* Al1 Sb1, Na interstitial defect, under the most favourable growth conditions for the dopant, Δμ_Na = -0.67 eV relative to the elemental phase: r2SCAN+rVV10 with HSE06 band edges (remark: a lower state may be missing; not checked against measurements) formation energy in the +1 charge state with the Fermi level at the valence band maximum -0.01 eV, ΔH$_{f}$ (E$_{F}$ = E$_{VBM}$ + E$_{g}$/2) 0.87 eV
* sinoite (Si$_{2}$ON$_{2}$), W interstitial defect, Δμ$_{i}$ = 0 for all elements, relative to the elemental phases: hybrid DFT (HSE06) (remark: a lower state may be missing; a hybrid suits this metal reservoir poorly; not checked against measurements) formation energy in the -1 charge state with the Fermi level at the valence band maximum 12.11 eV, formation energy in the -2 charge state with the Fermi level at the valence band maximum 17.48 eV, formation energy in the -3 charge state with the Fermi level at the valence band maximum 23.05 eV, formation energy in the -4 charge state with the Fermi level at the valence band maximum 29.62 eV
* ζ-Nb$_{2}$O$_{5}$, S at the O position, site 8f, 2 × Nb, mean distance 1.94 Å, growth optimized for incorporation, Δμ(S) = -0.15 eV, Δμ(O) = -2.71 eV vs. elemental references: r2SCAN with HSE06 band edges (remark: not checked against measurements) formation energy in the +5 charge state with the Fermi level at the valence band maximum -10.56 eV, formation energy in the +4 charge state with the Fermi level at the valence band maximum -8.47 eV, formation energy in the +3 charge state with the Fermi level at the valence band maximum -5.33 eV, formation energy in the +2 charge state with the Fermi level at the valence band maximum -3.34 eV, formation energy in the +1 charge state with the Fermi level at the valence band maximum -0.42 eV, formation energy in the 0 charge state with the Fermi level at the valence band maximum 1.71 eV
* rhombohedral YOF, C at the O position, Δμ$_{i}$ = 0 for all elements, relative to the elemental phases: hybrid DFT (HSE06) (remark: an unsure finite-size correction; not checked against measurements) formation energy in the +6 charge state with the Fermi level at the valence band maximum -7.68 eV
* Al7 N8 Sc1 [Cm], Mo at the Sc position, ordered alloy, under the most favorable growth conditions for the defect, Δμ_Mo = -0.07 eV and Δμ_Sc = -3.33 eV relative to the elemental phases: r2SCAN with HSE06 band edges (remark: the host itself is unstable; the chemical potentials are unsure; not checked against measurements) formation energy in the +2 charge state with the Fermi level at the valence band maximum -3.93 eV, formation energy in the +1 charge state with the Fermi level at the valence band maximum -1.84 eV, formation energy in the 0 charge state with the Fermi level at the valence band maximum 2.25 eV, formation energy in the -1 charge state with the Fermi level at the valence band maximum 7.05 eV, formation energy in the -2 charge state with the Fermi level at the valence band maximum 12.03 eV, ΔH$_{f}$ (E$_{F}$ = E$_{VBM}$ + E$_{g}$/2) 0.83 eV
* α-AlF3 [R-3c], B on Al's site, in the growth that favours it most, with chemical potentials relative to the elements of 0 eV for B and -3.5 eV for Al: r2SCAN with HSE06 band edges (remark: not checked against measurements) formation energy in the 0 charge state with the Fermi level at the valence band maximum 3.09 eV, formation energy in the -1 charge state with the Fermi level at the valence band maximum 12.41 eV, ΔH$_{f}$ (E$_{F}$ = E$_{VBM}$ + E$_{g}$/2) 3.09 eV
* 2H-MoS$_{2}$ [P6$_{3}$/mmc], H at the S position, under the most favourable growth conditions for the dopant, Δμ_H = -0.71 eV and Δμ_S = -1.49 eV relative to the elemental phases: r2SCAN+rVV10 with HSE06 band edges (remark: the defect may not keep this charge in a larger cell; not checked against measurements) formation energy in the -2 charge state with the Fermi level at the valence band maximum 4.62 eV
* wurtzite CdSe [P63mc], interstitial C, in the growth that favours it most, with chemical potentials relative to the elements of 0 eV for C: r2SCAN+rVV10 with HSE06 band edges (remark: a lower state may be missing; not checked against measurements) formation energy in the +3 charge state with the Fermi level at the valence band maximum 3.82 eV, formation energy in the +2 charge state with the Fermi level at the valence band maximum 3.97 eV, formation energy in the +1 charge state with the Fermi level at the valence band maximum 4.29 eV, formation energy in the 0 charge state with the Fermi level at the valence band maximum 5.29 eV, formation energy in the -1 charge state with the Fermi level at the valence band maximum 7.14 eV, formation energy in the -2 charge state with the Fermi level at the valence band maximum 9.41 eV
* alpha-TeO2 [P41212], interstitial N, in the growth that favours it most, with chemical potentials relative to the elements of -1.03 eV for N: r2SCAN with HSE06 band edges (remark: a lower state may be missing; not checked against measurements) formation energy in the +3 charge state with the Fermi level at the valence band maximum -0.28 eV, formation energy in the +2 charge state with the Fermi level at the valence band maximum 1.55 eV, formation energy in the +1 charge state with the Fermi level at the valence band maximum 3.18 eV, formation energy in the 0 charge state with the Fermi level at the valence band maximum 4.80 eV, formation energy in the -2 charge state with the Fermi level at the valence band maximum 10.12 eV, formation energy in the -3 charge state with the Fermi level at the valence band maximum 11.66 eV
* 3C-SiC [F$\bar{4}$3m], Ta at the C position, under the most favourable growth conditions for the dopant, Δμ_Ta = -0.98 eV and Δμ_C = -0.39 eV relative to the elemental phases: r2SCAN with HSE06 band edges (remark: not converged with the cell's size; an unsure finite-size correction; not checked against measurements) formation energy in the +4 charge state with the Fermi level at the valence band maximum 6.28 eV, formation energy in the +3 charge state with the Fermi level at the valence band maximum 5.77 eV
* ZrO2 [P42/nmc], interstitial Ag, in the growth that favours it most, with chemical potentials relative to the elements of 0 eV for Ag: r2SCAN with HSE06 band edges (remark: a lower state may be missing; not checked against measurements) formation energy in the +3 charge state with the Fermi level at the valence band maximum -1.07 eV, formation energy in the +2 charge state with the Fermi level at the valence band maximum 0.43 eV, formation energy in the +1 charge state with the Fermi level at the valence band maximum 1.95 eV, formation energy in the 0 charge state with the Fermi level at the valence band maximum 7.17 eV, formation energy in the -1 charge state with the Fermi level at the valence band maximum 12.04 eV, ΔH$_{f}$ (E$_{F}$ = E$_{VBM}$ + E$_{g}$/2) 4.80 eV
* Al3 N4 Y1 [Cm], Cu at the Y position, atomically ordered alloy, each species in equilibrium with its pure elemental phase: hybrid DFT (HSE06) (remark: not converged with the cell's size; a hybrid suits this metal reservoir poorly; not checked against measurements) formation energy in the +4 charge state with the Fermi level at the valence band maximum 1.34 eV
* Ga1 In1 O4 Zn1 [R3m], W interstitial defect, under the most favourable growth conditions for the dopant, Δμ_W = -0.36 eV relative to the elemental phase: r2SCAN with HSE06 band edges (remark: a lower state may be missing; the guest may have taken a host atom's site; an unsure finite-size correction; not checked against measurements) formation energy in the +6 charge state with the Fermi level at the valence band maximum -10.22 eV, formation energy in the +4 charge state with the Fermi level at the valence band maximum -6.12 eV
* alpha-SnO [P4/nmm], Pd interstitial defect, under the most favourable growth conditions for the dopant, Δμ_Pd = -1.1 eV relative to the elemental phase: r2SCAN+rVV10 with HSE06 band edges (remark: an unsure finite-size correction; a lower state may be missing; not checked against measurements) formation energy in the +2 charge state with the Fermi level at the valence band maximum 2.96 eV, formation energy in the 0 charge state with the Fermi level at the valence band maximum 2.46 eV, ΔH$_{f}$ (E$_{F}$ = E$_{VBM}$ + E$_{g}$/2) 2.46 eV
* tetragonal BaTiO$_{3}$, Al at the Ba position, under the most favourable growth conditions for the dopant, Δμ_Al = -1.6 eV and Δμ_Ba = -2.29 eV relative to the elemental phases: r2SCAN with HSE06 band edges (remark: the perfect host is probably unstable at 0 K; not checked against measurements) formation energy in the +1 charge state with the Fermi level at the valence band maximum -0.84 eV, ΔH$_{f}$ (E$_{F}$ = E$_{VBM}$ + E$_{g}$/2) 0.82 eV
* As1 In4 P3 [P$\bar{4}$3m], Ti interstitial defect, atomically ordered alloy, growth limit most favourable to defect formation, titanium chemical potential of -1.98 eV measured from the element: r2SCAN+rVV10 with HSE06 band edges (remark: a lower state may be missing; not checked against measurements) formation energy in the +3 charge state with the Fermi level at the valence band maximum 1.16 eV, formation energy in the +2 charge state with the Fermi level at the valence band maximum 1.63 eV, formation energy in the +1 charge state with the Fermi level at the valence band maximum 2.60 eV, ΔH$_{f}$ (E$_{F}$ = E$_{VBM}$ + E$_{g}$/2) 2.77 eV